Simulation summary

r²SCAN+rVV10 predicts that Ba8AgP5 (P222_1, #17) has a bulk modulus B0 of 34 GPa. DFT (r2SCAN) gives MgAl3SiP5 (P21) a bulk modulus B0 of 86 GPa. r²SCAN+rVV10 gives BiAsO4 (P2_1/c, #14) a bulk modulus B0 of 100 GPa. DFT (r2SCAN) gives Ca4LaBiTa2O12 (P2_1, #4) a bulk modulus B0 of 133 GPa.